Simulation summary

Crystal; Case; Theory; Remark; min. O-Hf bond distance [Å]; Maximum bond distance r_max(O–Hf) [Å]; Distance from surface O to the bonded Zr atom of the adsorbate [Å]; H···A hydrogen-bond length (accepted from O) [Å]
HfO2(-111) (monoclinic, hydroxylated, 2.3 terminal OH nm⁻² + 2.3 bridging OH nm⁻²); "surface O atom (bonded to 2 Hf, and to Zr of the adsorbate; accepting an H bond from O; 0.7 Å below the adsorbate-free surface's top heavy atom) beside reacted ZrCl4 (split into Cl3Zr (on Hf and O) and Cl (on Hf)), surface coverage 0.76 nm⁻²"; r2SCAN+rVV10; other products may be lower; 2.11; 2.22; 2.01; 1.67